1. WO3 [P21/c], Ni_{i}, using elemental reference phases for the atomic chemical potentials: rev-vdW-DF2 with HSE06 band edges (remark: a lower state may be missing; not checked against measurements) formation energy (EF = Eg/2) -1.47 eV, favored charge state for the Fermi level at the gap center 3 e
2. In3AlAs4 [P-43m], Li_{Al}, atomically ordered alloy, each species in equilibrium with its pure elemental phase: rev-vdW-DF2 with HSE06 band edges (remark: not checked against measurements) formation energy (EF = Eg/2) 1.36 eV, favored charge state for the Fermi level at the gap center -2 e
3. GaAlSb2 [P-4m2], P on Ga's site, an ordered alloy, with the pure elements as reservoirs: rev-vdW-DF2 with HSE06 band edges (remark: not checked against measurements) formation energy (EF = Eg/2) 1.80 eV, favored charge state for the Fermi level at the gap center 0.00 e
4. Si2CN4 [Aea2], Y_{Si}, using elemental reference phases for the atomic chemical potentials: rev-vdW-DF2 with HSE06 band edges (remark: not converged with the cell's size; not checked against measurements) formation energy (EF = Eg/2) -0.10 eV, favored charge state for the Fermi level at the gap center -1 e
5. orthorhombic SrBi2Ta2O9 [Cmc21], Ba_{Ta}, using elemental reference phases for the atomic chemical potentials: r2SCAN with HSE06 band edges (remark: not converged with the cell's size; not checked against measurements) formation energy (EF = Eg/2) 7.53 eV, favored charge state for the Fermi level at the gap center -3 e
6. MgAl2O4 spinel, Bi_{Mg}, using elemental reference phases for the atomic chemical potentials: HSE06 (remark: not checked against measurements) formation energy (EF = Eg/2) 6.75 eV, favored charge state for the Fermi level at the gap center 1 e, formation energy in the +3 charge state with the Fermi level at the valence band maximum 0.74 eV, formation energy in the +2 charge state with the Fermi level at the valence band maximum 1.52 eV, formation energy in the +1 charge state with the Fermi level at the valence band maximum 3.16 eV, formation energy in the 0 charge state with the Fermi level at the valence band maximum 8.93 eV
7. Al3As4In [P-43m], Er replacing In, ordered structure, atoms exchanged with the bulk elements: rev-vdW-DF2 with HSE06 band edges (remark: the guest's 4f shell is frozen; not checked against measurements) formation energy (EF = Eg/2) -0.65 eV, favored charge state for the Fermi level at the gap center 0.00 e
8. Al4Sb3As [P-43m], Cr on Al's site, an ordered alloy, with the pure elements as reservoirs: r2SCAN+rVV10 with HSE06 band edges (remark: not checked against measurements) formation energy (EF = Eg/2) 1.59 eV, favored charge state for the Fermi level at the gap center 0.00 e